According to LAK on r2SCAN geometries, MgZnO2:Sb (space group Pmc2₁) with Sb substituting 6.25% of Mg, [Sb_Mg] = 1.3×10²¹ cm⁻³ (chemically ordered alloy, neutral supercell dopants, host r2SCAN lattice constants, m site symmetry, SOC neglected) (remark: not checked against measurements; another form is close in energy, and other methods may prefer it) has an average energy of the Sb p-derived conduction-band level, referenced to the valence band maximum of 4.82 eV, a bottom of the Sb p level in the conduction band (above the valence band edge) of 4.25 eV, an upper edge of the Sb p states within the conduction band, referred to the VBM of 5.68 eV, an occupation of the Sb p level in the conduction band of 0.0 % and a share on Sb of the Sb p level in the conduction band of 34 %.